## LiReO4 in P-43m
DFT (PBE) results
energy of formation: -1.87 eV per atom
experiment: LiReO4 (phase not stated): formation enthalpy -1060.4 kJ/mol (298.15 K)

## Ge2 O7 Sr3 in I4/mmm, tetragonal, without spin polarization
DFT (r2SCAN) results
density: 5.93 g/cm³
cohesive energy: 5.33 eV/atom

## CrAsO3 in Pnma
DFT (r2SCAN) results
net moment: 0.00 μB per atom

## Mg1 N1 Na1 in Pbcm, orthorhombic
DFT (r2SCAN) results
energy of formation: -0.46 eV per atom

## Co1 F6 Zr1 in R-3m, rhombohedral
r2SCAN+U results
density: 3.32 g/cm³
energy above competing phases: 23 meV/atom

## Hf1 N2 Zr1 in P6_3/mmc, hexagonal
DFT (r2SCAN) results
net moment: 0.00 μB per atom

## Cl2 H2 Si1 in Pbcn, orthorhombic
r2SCAN+rVV10 results
density: 1.77 g/cm³
energy above competing phases: -4 meV/atom
cohesive energy: 3.19 eV/atom

## C3 Mn1 N3 Pt1 in P-1, triclinic
DFT (r2SCAN) results
density: 4.73 g/cm³
energy above competing phases: 259 meV/atom
cohesive energy: 5.70 eV/atom

## Br4 Pd1 Pt1 in R-3, rhombohedral
hybrid DFT (HSE06) results
calculated band gap: 1.97 eV

## Cl3 K1 in P4/mmm, tetragonal
DFT (r2SCAN) results
calculated band gap: 2.02 eV

## I1 K1 in Pm-3m, cubic
r2SCAN+rVV10 results
net moment: 0.00 μB per atom

## CaEu2H5Br in R3m
DFT (r2SCAN) results
density: 5.08 g/cm³
energy above competing phases: 41 meV/atom
cohesive energy: 3.10 eV/atom
states at Fermi level: 0.16 per eV per atom

## LiAs in P21/c
hybrid DFT (HSE06) results
calculated band gap: 0.99 eV

## Ca2Mn2AsBr5 in P-3m1
r2SCAN+U+rVV10 results
volume: 28.1 Å³ per atom

## Bi1 Cd1 Cl1 O2 in P2_1/m, monoclinic
r2SCAN+D4 results
net moment: 0.00 μB per atom

## B1 Ca2 Os2 Si2 in I4/mmm, tetragonal
DFT (r2SCAN) results
calculated band gap: 0.00 eV

## C2 K2 N5 V1 in Cmm2, orthorhombic
hybrid DFT (HSE06) results
calculated least direct gap: 2.38 eV

## KMg(CO3)(HCO3)·H2O in P21/c
PBE0 results
volume: 12.0 Å³ per atom

## Cd1 Cu1 H4 O4 in P2_1, monoclinic
r2SCAN+rVV10 results
density: 4.68 g/cm³
energy above competing phases: 33 meV/atom
cohesive energy: 3.66 eV/atom

## Ag2 Hg1 S2 in Pnnm, orthorhombic
hybrid DFT (HSE06) results
calculated least direct gap: 1.42 eV

## WMoCl6 in Fm-3m
r2SCAN+rVV10 results
calculated least direct gap: 0.67 eV

## Bi3Ni2TaO9 in P212121
r2SCAN+U results
density: 9.34 g/cm³
energy above competing phases: 50 meV/atom

## Cl4 Fe2 O1 in Cm, monoclinic
r2SCAN+U+rVV10 results
net moment: 0.00 μB per atom

## B18 Cl24 Lu8 O27 in R3, rhombohedral
r2SCAN+rVV10 results
volume: 17.8 Å³ per atom